First-principles data

Task: estimate the ωB97M-V/SMD//B3LYP-D4 result for the oxidation of the SiGe model compound Si(GeH3)2(SiH3)–H at the Si–H bond with HO2⁻ in aqueous solution (stepwise oxidation mechanism, 3 additional explicit waters, etchant concentration 1 mol/L) (remark: this method missed its lab check; the change with temperature is unreliable; probably too high, as this functional overestimates saddles with a long O-O bond).
Answer: maximum Gibbs energy rise from the reactants or any minimum to a later transition state at 80 °C 105.7 kJ mol⁻¹ and lg(k/s⁻¹) per bond from Eyring theory at 80 °C and c(etchant) = 1 mol/L -2.8

Task: estimate the ωB97M-V/SMD//B3LYP-D4 result for the aqueous cleavage of the Si-H bond of Si(GeH3)(SiH3)2-H (a cluster model of SiGe) by water (3 further explicit waters, in pure water, associative path) (remark: this method missed its lab check; the change with temperature is unreliable).
Answer: maximum Gibbs energy rise from the reactants or any minimum to a later transition state at 80 °C 150.6 kJ mol⁻¹, log10 of the Eyring rate constant per bond (s⁻¹) in pure water at 80 °C -9.4, maximum Gibbs energy rise from the reactants or any minimum to a later transition state at 160 °C 164.1 kJ mol⁻¹ and log10 of the Eyring rate constant per bond (s⁻¹) in pure water at 160 °C -6.8

Task: estimate the ωB97M-V/SMD//B3LYP-D4 result for the aqueous cleavage of the Si-N bond of Si(NH2)2(OH)-NHSiH3 (a cluster model of silicon nitride) by HO2⁻ (keeping its O-O bond) (3 further explicit waters, etchant at 1 mol/L, associative path) (remark: this method missed its lab check; the change with temperature is unreliable; ωB97M-V's Si-N barriers are far below those from measured etch rates).
Answer: maximum Gibbs energy rise from the reactants or any minimum to a later transition state at 80 °C 56.1 kJ mol⁻¹ and lg(k/s⁻¹) per bond from Eyring theory at 80 °C and c(etchant) = 1 mol/L 4.6

Task: estimate the ωB97M-V/SMD//B3LYP-D4 result for the aqueous reaction Si(OH)3-OH + HF (Si-O bond cleavage) (microsolvated by 2 extra waters, 1 mol/L etchant, associative route) (remark: this method missed its lab check; the change with temperature is unreliable).
Answer: maximum Gibbs energy rise from the reactants or any minimum to a later transition state at 80 °C 76.3 kJ mol⁻¹ and lg(k/s⁻¹) per bond from Eyring theory at 80 °C and c(etchant) = 1 mol/L 1.6

Q: What does ωB97M-V/SMD//B3LYP-D4 give for the hydrolysis of the B–F bond in [B(OH)3–F]⁻ by H2O in aqueous solution (3 further explicit waters, in pure water, dissociative path) (remark: this method missed its lab check; the change with temperature is unreliable)?
A: The maximum Gibbs energy rise from the reactants or any minimum to a later transition state at 80 °C is 50.3 kJ mol⁻¹, the log10 of the Eyring rate constant per bond (s⁻¹) in pure water at 80 °C is 5.4, the maximum Gibbs energy rise from the reactants or any minimum to a later transition state at 160 °C is 63.5 kJ mol⁻¹ and the log10 of the Eyring rate constant per bond (s⁻¹) in pure water at 160 °C is 5.3.

Task: estimate the ωB97M-V/SMD//B3LYP-D4 result for the aqueous cleavage of the Si-Si bond of Si(SiH3)(PH2)(OH)-SiH3 (a cluster model of silicon with phosphorus) by F⁻ (3 further explicit waters, etchant at 1 mol/L, associative path) (remark: this method missed its lab check; the change with temperature is unreliable).
Answer: maximum Gibbs energy rise from the reactants or any minimum to a later transition state at 80 °C 76.0 kJ mol⁻¹ and lg(k/s⁻¹) per bond from Eyring theory at 80 °C and c(etchant) = 1 mol/L 1.6

Q: What does ωB97M-V/SMD//B3LYP-D4 give for the aqueous cleavage of the Ta-N bond of TaO(OH)2-NHTaO(OH)2 (a cluster model of the oxidised surface of a nitride of Ta) by F⁻ (3 further explicit waters, etchant at 1 mol/L, a path on which the metal first binds the new group) (remark: this method missed its lab check; the change with temperature is unreliable; the metal has fewer neighbors than in many solids, so may react far more easily than its film; the metal may hold too few waters; ωB97M-V's barriers on metals are below measured ones; forms with a further bridge, which can be much lower, were left out)?
A: The maximum Gibbs energy rise from the reactants or any minimum to a later transition state at 80 °C is 50.3 kJ mol⁻¹ and the lg(k/s⁻¹) per bond from Eyring theory at 80 °C and c(etchant) = 1 mol/L is 5.4.

Q: What does ωB97M-V/SMD//B3LYP-D4 give for the aqueous cleavage of the Si-O bond of Si(OH)3-OSi(OH)3 (a cluster model of SiO2) by HF2⁻ (4 further explicit waters, etchant at 1 mol/L, associative path) (remark: this method missed its lab check; the change with temperature is unreliable)?
A: The maximum Gibbs energy rise from the reactants or any minimum to a later transition state at 80 °C is 46.7 kJ mol⁻¹ and the lg(k/s⁻¹) per bond from Eyring theory at 80 °C and c(etchant) = 1 mol/L is 6.0.

Q: What does ωB97M-V/SMD//B3LYP-D4 give for the ethylenediamine-assisted Si–O hydrolysis step in the aqueous etching of SiO2 (modeled by the Si(OH)2F-OSi(OH)3 cluster) (microsolvated by 3 extra waters, 1 mol/L etchant, associative route) (remark: this method missed its lab check; the change with temperature is unreliable)?
A: The maximum Gibbs energy rise from the reactants or any minimum to a later transition state at 80 °C is 38.2 kJ mol⁻¹ and the lg(k/s⁻¹) per bond from Eyring theory at 80 °C and c(etchant) = 1 mol/L is 7.2.

Task: estimate the ωB97M-V/SMD//B3LYP-D4 result for the aqueous-phase reaction in which H2O2 oxidizes the Ge-H bond of a GeH(SiH3)(OH)-H cluster used to model SiGe (3 extra explicit waters, c(etchant) = 1 mol/L, oxidation in one step) (remark: this method missed its lab check; the change with temperature is unreliable; B3LYP-D4 and ωB97M-V disagree, so the saddle may be misplaced; probably too high, as this functional overestimates saddles with a long O-O bond; ωB97M-V's barriers for Ge and SiGe are far above those from measured etch rates).
Answer: maximum Gibbs energy rise from the reactants or any minimum to a later transition state at 80 °C 172.1 kJ mol⁻¹ and lg(k/s⁻¹) per bond from Eyring theory at 80 °C and c(etchant) = 1 mol/L -12.6

Q: What does ωB97M-V/SMD//B3LYP-D4 give for the aqueous cleavage of the Si-O bond of Si(C2H5)(OH)2-OSiH3 (a cluster model of a low-k film or a silane's monolayer) by HF (microsolvated by 3 extra waters, 1 mol/L etchant, associative route) (remark: this method missed its lab check; the change with temperature is unreliable)?
A: The maximum Gibbs energy rise from the reactants or any minimum to a later transition state at 80 °C is 81.5 kJ mol⁻¹ and the lg(k/s⁻¹) per bond from Eyring theory at 80 °C and c(etchant) = 1 mol/L is 0.8.

Task: estimate the ωB97M-V/SMD//B3LYP-D4 result for the aqueous cleavage of the Si-N bond of Si(NHSiH3)3-NH2 (a cluster model of silicon nitride) by HO2⁻ (keeping its O-O bond) (microsolvated by 3 extra waters, 1 mol/L etchant, associative route) (remark: this method missed its lab check; the change with temperature is unreliable; ωB97M-V's Si-N barriers are far below those from measured etch rates).
Answer: maximum Gibbs energy rise from the reactants or any minimum to a later transition state at 80 °C 63.3 kJ mol⁻¹ and lg(k/s⁻¹) per bond from Eyring theory at 80 °C and c(etchant) = 1 mol/L 3.5

Task: estimate the ωB97M-V/SMD//B3LYP-D4 result for the aqueous cleavage of the Si-N bond of Si(NHSiH3)2F-NHSiH3 (a cluster model of silicon nitride) by H2O2 (keeping its O-O bond) (microsolvated by 3 extra waters, 1 mol/L etchant, associative route) (remark: this method missed its lab check; the change with temperature is unreliable; ωB97M-V's Si-N barriers are far below those from measured etch rates).
Answer: maximum Gibbs energy rise from the reactants or any minimum to a later transition state at 80 °C 83.4 kJ mol⁻¹ and lg(k/s⁻¹) per bond from Eyring theory at 80 °C and c(etchant) = 1 mol/L 0.5

Task: estimate the ωB97M-V/SMD//B3LYP-D4 result for the aqueous cleavage of the Si-O bond of Si(OH)3-OGe(OH)3 (a cluster model of SiGe's oxide) by water (3 further explicit waters, in pure water, associative path) (remark: this method missed its lab check; the change with temperature is unreliable).
Answer: maximum Gibbs energy rise from the reactants or any minimum to a later transition state at 80 °C 92.0 kJ mol⁻¹, log10 of the Eyring rate constant per bond (s⁻¹) in pure water at 80 °C -0.7, maximum Gibbs energy rise from the reactants or any minimum to a later transition state at 160 °C 110.3 kJ mol⁻¹ and log10 of the Eyring rate constant per bond (s⁻¹) in pure water at 160 °C -0.3

Task: estimate the ωB97M-V/SMD//B3LYP-D4 result for the aqueous cleavage of the Ge-Ge bond of GeH3-GeH3 (a cluster model of germanium) by HF2⁻ (reactants plus 3 explicit H2O, etchant conc. 1 M, direct non-adduct route) (remark: this method missed its lab check; the change with temperature is unreliable; rough, as its top isn't a saddle; ωB97M-V's barriers for Ge and SiGe are far above those from measured etch rates).
Answer: maximum Gibbs energy rise from the reactants or any minimum to a later transition state at 80 °C 153.5 kJ mol⁻¹ and lg(k/s⁻¹) per bond from Eyring theory at 80 °C and c(etchant) = 1 mol/L -9.8

Q: What does ωB97M-V/SMD//B3LYP-D4 give for the Ge–H bond-breaking reaction between HF and the GeH(GeH3)(OH)–H cluster model of Ge in water (reactants plus 3 explicit H2O, etchant conc. 1 M, direct non-adduct route) (remark: this method missed its lab check; the change with temperature is unreliable; ωB97M-V's barriers for Ge and SiGe are far above those from measured etch rates)?
A: The maximum Gibbs energy rise from the reactants or any minimum to a later transition state at 80 °C is 133.8 kJ mol⁻¹ and the lg(k/s⁻¹) per bond from Eyring theory at 80 °C and c(etchant) = 1 mol/L is -6.9.

Task: estimate the ωB97M-V/SMD//B3LYP-D4 result for the aqueous cleavage of the Si-Si bond of SiH2F-SiH3 (a cluster model of silicon) by water (3 further explicit waters, in pure water, associative path) (remark: this method missed its lab check; the change with temperature is unreliable; the vibrations don't confirm a saddle).
Answer: maximum Gibbs energy rise from the reactants or any minimum to a later transition state at 80 °C 100.2 kJ mol⁻¹, log10 of the Eyring rate constant per bond (s⁻¹) in pure water at 80 °C -1.9, maximum Gibbs energy rise from the reactants or any minimum to a later transition state at 160 °C 112.6 kJ mol⁻¹ and log10 of the Eyring rate constant per bond (s⁻¹) in pure water at 160 °C -0.6

Task: estimate the ωB97M-V/SMD//B3LYP-D4 result for the aqueous cleavage of the Ga-N bond of Ga(OH)2(H2O)-NHGa(OH)2(H2O) (a cluster model of GaN) by H3PO4 (3 further explicit waters, etchant at 1 mol/L, a path on which the metal first binds the new group) (remark: this method missed its lab check; the change with temperature is unreliable; the metal has fewer neighbors than in many solids, so may react far more easily than its film; the metal may hold too few waters; ωB97M-V's barriers on metals are below measured ones; forms with a further bridge, which can be much lower, were left out).
Answer: maximum Gibbs energy rise from the reactants or any minimum to a later transition state at 80 °C 69.3 kJ mol⁻¹, lg(k/s⁻¹) per bond from Eyring theory at 80 °C and c(etchant) = 1 mol/L 2.6, maximum Gibbs energy rise from the reactants or any minimum to a later transition state at 160 °C 69.3 kJ mol⁻¹ and lg(k/s⁻¹) per bond from Eyring theory at 160 °C and c(etchant) = 1 mol/L 4.6

Task: estimate the ωB97M-V/SMD//B3LYP-D4 result for the aqueous cleavage of the Si-Si bond of SiH2F-SiH3 (a cluster model of silicon) by HF2⁻ (3 further explicit waters, etchant at 1 mol/L, associative path) (remark: this method missed its lab check; the change with temperature is unreliable).
Answer: maximum Gibbs energy rise from the reactants or any minimum to a later transition state at 80 °C 74.4 kJ mol⁻¹ and lg(k/s⁻¹) per bond from Eyring theory at 80 °C and c(etchant) = 1 mol/L 1.9

Q: What does ωB97M-V/SMD//B3LYP-D4 give for the aqueous cleavage of the Ge-O bond of Ge(GeH3)3-OH (a cluster model of germanium) by HF with H3O⁺ (3 extra explicit H2O, [preassociated etchant] = 1 M, associative mechanism) (remark: this method missed its lab check; the change with temperature is unreliable)?
A: The maximum Gibbs energy rise from the reactants or any minimum to a later transition state at 80 °C is 20.3 kJ mol⁻¹ and the base-10 logarithm of the per-bond Eyring rate in s⁻¹ at 80 °C and a pre-associated etchant concentration of 1 mol L⁻¹ is 9.9.

Q: What does ωB97M-V/SMD//B3LYP-D4 give for HF2⁻-mediated cleavage of the Si–O bond of SiF2-O in cyclic SiF2O(SiH2O)2, a molecular model of strained SiO2, in water (microsolvated by 3 extra waters, 1 mol/L etchant, associative route) (remark: this method missed its lab check; the change with temperature is unreliable)?
A: The maximum Gibbs energy rise from the reactants or any minimum to a later transition state at 80 °C is 27.5 kJ mol⁻¹ and the lg(k/s⁻¹) per bond from Eyring theory at 80 °C and c(etchant) = 1 mol/L is 8.8.

Task: estimate the ωB97M-V/SMD//B3LYP-D4 result for the aqueous cleavage of the Si-O bond of Si(OH)2-O in the ring Si(OH)2O(Si(OH)2O) (a cluster model of strained SiO2) by HF with H3O⁺ (3 extra explicit H2O, [preassociated etchant] = 1 M, associative mechanism) (remark: this method missed its lab check; the change with temperature is unreliable).
Answer: maximum Gibbs energy rise from the reactants or any minimum to a later transition state at 80 °C 41.1 kJ mol⁻¹ and base-10 logarithm of the per-bond Eyring rate in s⁻¹ at 80 °C and a pre-associated etchant concentration of 1 mol L⁻¹ 6.8

Q: What does ωB97M-V/SMD//B3LYP-D4 give for the aqueous cleavage of the In-O bond of [In(OH)3-OSi(OH)3]⁻ (a cluster model of a silicate of In) by water (3 extra explicit H2O, pure water, hydrolysis reaction) (remark: this method missed its lab check; the change with temperature is unreliable; the metal has fewer neighbors than in many solids, so may react far more easily than its film; the metal may hold too few waters; ωB97M-V's barriers on metals are below measured ones; forms with a further bridge, which can be much lower, were left out)?
A: The maximum Gibbs energy rise from the reactants or any minimum to a later transition state at 80 °C is 32.9 kJ mol⁻¹, the log10 of the Eyring rate constant per bond (s⁻¹) in pure water at 80 °C is 8.0, the maximum Gibbs energy rise from the reactants or any minimum to a later transition state at 160 °C is 49.1 kJ mol⁻¹ and the log10 of the Eyring rate constant per bond (s⁻¹) in pure water at 160 °C is 7.0.

Task: estimate the ωB97M-V/SMD//B3LYP-D4 result for the aqueous cleavage of the Zn-O bond of Zn(OH)(H2O)2-OZn(OH)(H2O)2 (a cluster model of an oxide of In, Ga, Zn or Sn, such as IGZO or ITO) by water (3 extra explicit H2O, pure water, hydrolysis reaction) (remark: this method missed its lab check; the change with temperature is unreliable; the metal has fewer neighbors than in many solids, so may react far more easily than its film; the metal may hold too few waters; ωB97M-V's barriers on metals are below measured ones; forms with a further bridge, which can be much lower, were left out).
Answer: maximum Gibbs energy rise from the reactants or any minimum to a later transition state at 80 °C 35.3 kJ mol⁻¹, log10 of the Eyring rate constant per bond (s⁻¹) in pure water at 80 °C 7.6, maximum Gibbs energy rise from the reactants or any minimum to a later transition state at 160 °C 50.3 kJ mol⁻¹ and log10 of the Eyring rate constant per bond (s⁻¹) in pure water at 160 °C 6.9